Simulation summary

PET-OMAD-S (machine-learned potential) gives Cs$_{3}$K$_{2}$AgSb$_{2}$ [R-3m] ((0001)-plane biaxial strain: -1.5%) an energy relative to the unstrained cell of 2.138 meV/atom and a mean in-plane stress, positive in tension of -0.591 GPa.
r²SCAN predicts that RbKNa$_{2}$Se$_{2}$ [P4mm] has a lowest optical phonon at the zone centre (negative if imaginary) of 68.65 cm⁻¹, a mean electronic relative permittivity of 3.544, a long-wavelength refractive index (mean over directions) of 1.883 and a birefringence (extraordinary less ordinary index) of -0.003.
r²SCAN gives Rb$_{2}$CaMgSb$_{2}$ [P-4m2] an energy of formation of -0.86 eV per atom.
PBEsol+U predicts that NiPtF$_{6}$ [R-3] ((10-10)-plane biaxial strain: +0.75%) has a net moment of 0.25 μB per atom. Experimentally, unstrained NiPtF6 (LiSbF6 type, R-3) has a saturation moment per atom of 0.136 μB (4.2 K, magnetization vs 1/H).
PBEsol predicts that Mg$_{2}$NiPd$_{3}$Al$_{2}$ [I4mm] has a bulk modulus of 124 GPa.
r²SCAN predicts that Ba2CuPdSn6 [Amm2] has an energy of formation of -0.55 eV per atom.
PBEsol gives Ba$_{4}$SbTe$_{2}$Cl [I4/mmm] an elastic constant C33 of 60.62 GPa, an elastic constant C44 of 10.32 GPa, a Poisson's ratio (Hill average) of 0.259, a longitudinal speed of sound in a polycrystal of 3.213 km/s, a transverse speed of sound in a polycrystal of 1.832 km/s and an elastic Debye temperature of 176.7 K.
rMS-RPBEl gives NbRuSi [P-6m2] (on the lattice of NbRuGe) a calculated band gap of 0.00 eV. As measured, unstrained NbRuSi (TiFeSi type, oI36, Ima2) has a band gap of 0 eV (a metal, no gap).
r²SCAN gives MgAu$_{4}$Sn [F-43m] a lowest optical phonon at the zone centre (negative if imaginary) of -61.44 cm⁻¹.
PBEsol gives LT-TiPtGe (uniaxial strain ∥ [110]: +0.75%) a volume of 17.3 Å³ per atom.
r²SCAN predicts that AgAl$_{5}$ [C2/m] (constrained to the NiAl$_{5}$ lattice) has a density of states within about 0.2 eV of the Fermi level of 0.346 states/eV per atom and a resistivity times mean free path, ρλ (mean over directions) of 7.452 10⁻¹⁶ Ω m².
SG4 gives Y$_{2}$SiC$_{2}$N$_{6}$ [C2/m] a hole mass (harmonic mean over directions) of 1.344 m_e.